Simulation summary

C₁₀H₇Sb₃ (P-1, triclinic); PET-OMat-S+D3(BJ) (machine-learned potential) (remark: doubtful: it relaxed to a cell whose proportions differ from the given one's by over 8%); volume: 14.3 A^3/atom
MgZrZn (P4/nmm), on the lattice of MgZrAg; PBEsol; bulk elastic modulus: 52 GPa
OF2 (Fm-3m); LDA; density of states within about 0.2 eV of the Fermi energy: 1.933 states/eV per atom; mean carrier speed at the Fermi energy: 1.334 10⁵ m/s
Pd₄ScCa₂Ge₃ (P-4m2, tetragonal); MACE-MPA-0 (machine-learned potential); volume: 19.7 A^3/atom